crystal	symmetry	case	theory	result	lab value
PtSiSb2	P21/c	-	r²SCAN+rVV10	net magnetic moment μ 0.0 μ_B/atom	-
orthorhombic perovskite bismuth indate	Pna2₁, no. 33	-	HSE06 with spin-orbit coupling	Eg (HSE06+SOC) 3.75 eV; HSE06 spin-splitting energy ΔE at the VBM 0.000 meV; Rashba parameter at the valence band maximum (HSE06) 0.02 eV Å; conduction-band-edge spin splitting calculated with HSE06 31 meV; valley splitting at the valence band maximum (HSE06) 0.000 meV; offset of the smallest direct gap above the band gap from the HSE06 hybrid functional with spin-orbit interaction 0.12 eV	-
InF3	R-3c	-	the RPA on formation and cohesion (on r²SCAN's orbitals)	cohesive energy in the random-phase approximation 3.85 eV per atom	cohesive energy 4.31 eV per atom (heats of formation)
BaSrZrO4	Cmcm	-	r²SCAN	average volume per atom 16 A^3/atom	-
GeSbSe	P-3m1, no. 164	-	r²SCAN+rVV10	G 16 GPa; elastic modulus 39 GPa	-
Li₂PtH₆ (lithium hexahydridoplatinate(IV))	Fm-3m, no. 225	-	r²SCAN	Bader charge on H -0.28 e	-
LiCoBr2F	Ibam	-	r²SCAN+U	ρ 3.58 g/cm³; formation energy ΔEcp relative to the most competing phases 65 meV/atom	-
Fe₃Al₅	P4/mmm, no. 123	-	r²SCAN	bulk modulus B0 125 GPa	-
In2RuO5	P-1	-	r²SCAN	average volume per atom 12 A^3/atom	-
Mn2MoO6	Pnma	-	r²SCAN+U	largest local moment 3.28 μ_B; μ_0M_s 0.00 T; energy of the lowest non-ferromagnetic order relative to the ferromagnetic state -17 meV per magnetic atom	-
Ti₃Ag₂Ge₃	C2/m, no. 12	non-spin-polarized	r²SCAN	average volume per atom 16 A^3/atom	-
LaInGa₂O₆	Pbcn, no. 60	-	r²SCAN	E_form -2.5 eV per atom	-
full-Heusler Li₂TlBi	-	-	r²SCAN+rVV10	bulk modulus B0 33 GPa	-
MnCo₂As₂	R3m, no. 160	-	r²SCAN+rVV10	ρ 7.57 g/cm³; atomisation energy per atom 4.06 eV per atom; DOS at the Fermi level 0.392 per eV per atom	-
MnFe₇B₄	Amm2, no. 38	double counting: fixed, bands: r2scan, kelvin: 600	r²SCAN+DMFT at 600 K with a fixed double counting, paramagnetic	DMFT bandgap Eg in the PM phase 0.0 eV; largest DMFT instantaneous on-site magnetic moment (z component) 2.26 μ_B	-
Cs3MgInSn3	Pm	-	r²SCAN	computed bandgap 1.0 eV	-
SrNbVO₆	P2₁/c, no. 14	-	r²SCAN	average volume per atom 17 A^3/atom	-
Zr₆NS₅O₂₁F₁₅	P1, no. 1	start: HSE06	derived from G₀W₀@HSE06	G0W0 correction to the HSE06 band gap 2.34 eV	-
Sr₂IrO₅	Pnma, no. 62	-	r²SCAN	energy gain ΔE of the spin-spiral (SS) state vs. the lowest collinear state 2.3 meV per magnetic atom; spin-spiral rotation angle per unit length 177 ° per nm; spin-spiral period length 2π/q 20 Å; angle away from parallel or antiparallel alignment for the spiral's nearest rotating spins 49 deg	-
Mn3CTe	P-4m2	-	r²SCAN	computed bandgap 0.0 eV	-
CuAlSn2O6	C2/m	-	r²SCAN+rVV10	average volume per atom 12 A^3/atom	-
Cu₂CTe₃	P-3m1, no. 164	-	r²SCAN+rVV10	net magnetic moment μ 0.0 μ_B/atom	-
Cu₃Re₄O₁₂	Im-3, no. 204	-	r²SCAN+U	G 97 GPa; elastic modulus 257 GPa	-
MgCoC	Pnma, no. 62	-	r²SCAN	largest local moment 0.67 μ_B; μ_0M_s 0.00 T; absolute DOS spin polarization at EF 0.00 %	-